Calculated properties

Task: estimate the revPBE result for tetragonal Hf2ZrTiS8 (P-42m).
Answer: calculated min. direct gap 0.643 eV